Calculations on Be1 In2 N4 Si1 in I$\bar{4}$2m, tetragonal with HSE yield a mean electron effective mass of 0.24 electron masses.

With rVV10, we obtain for At1 Br1 Hf2 N2 in C2/c, monoclinic a mean electron effective mass of 0.46 electron masses.

With SCAN, we obtain for Ag1 F6 Rb1 Zr1 in P312, trigonal a mean electron effective mass of 0.72 electron masses.

Calculations on Ag2 Li1 S4 Sb1 in I$\bar{4}$, tetragonal with mBJ yield a mean electron effective mass of 0.42 electron masses.

With DFT-LDA, we obtain for Br2 I1 Na1 in P6$_3$/mmc, hexagonal a mean electron effective mass of 0.35 electron masses.

With r²SCAN, we obtain for Au1 H5 Li2 in I4mm, tetragonal a mean electron effective mass of 0.38 electron masses.

Calculations on Hf5 Se12 Sn1 in F222, orthorhombic with r²SCAN yield a mean electron effective mass of 0.52 electron masses.

With r²SCAN, we obtain for Ag5 Au1 Fr2 S4 in C2/m, monoclinic (remark: doubtful) a mean electron effective mass of 0.50 electron masses.

Calculations on Bi1 Cs1 Se1 Te1 in R3m, rhombohedral with HSE yield a mean electron effective mass of 0.17 electron masses.

With r²SCAN, we obtain for Nb1 O4 Sc1 in I4$_1$/a, tetragonal a mean electron effective mass of 1.84 electron masses.

With TASK, we obtain for As3 B2 In2 P1 in Cm, monoclinic a mean electron effective mass of 0.25 electron masses.

Calculations on InGaAl4P2As4 in Cm with HSE (remark: doubtful) yield a mean electron effective mass of 0.32 electron masses.